Ca2Ge3Pd4Zn (P-4m2), In dopant on a Pd site (site 1 of 3), 1 in 16 by r2SCAN+SOC (remark: doubtful: it includes the strain energy of another functional's geometry) → substitution energy E_sub 0.98 eV